r2SCAN+rVV10 predicts that CdGaAl3Sb4Se (R3m) has a shear modulus of 29 GPa and a Young's modulus of 73 GPa.
r2SCAN gives In2GeSe (I-42d) a shear modulus of 22 GPa and a Young's modulus of 57 GPa.
r2SCAN+U predicts that NiGeF6 (R-3, No. 148) has a shear modulus of 41 GPa and a Young's modulus of 92 GPa.
r2SCAN+D4 predicts that TiTa2Se7 (C2/m) has a shear modulus of 30 GPa and a Young's modulus of 74 GPa.
r2SCAN predicts that Y7WSi8O28 (P1, No. 1) has a shear modulus of 64 GPa and a Young's modulus of 169 GPa.
r2SCAN+U predicts that Mg8V5O16 (C2/m) has a shear modulus of 95 GPa and a Young's modulus of 235 GPa.
r2SCAN+U predicts that MnZrO3 (R3c, No. 161) has a shear modulus of 75 GPa and a Young's modulus of 197 GPa.
r2SCAN+D4 gives La2PI2 (P-3m1) a shear modulus of 13 GPa and a Young's modulus of 34 GPa.
r2SCAN gives Ta11MoSi24 (C2, No. 5) a shear modulus of 157 GPa and a Young's modulus of 372 GPa.
r2SCAN gives Ca2Nd2FeNb3O14 (P2/c) a shear modulus of 93 GPa and a Young's modulus of 236 GPa.
r2SCAN gives Hf3As2 (Pnma, No. 62) a shear modulus of 73 GPa and a Young's modulus of 187 GPa.
r2SCAN predicts that WIr2Zn (P4/mmm) has a shear modulus of 144 GPa and a Young's modulus of 367 GPa.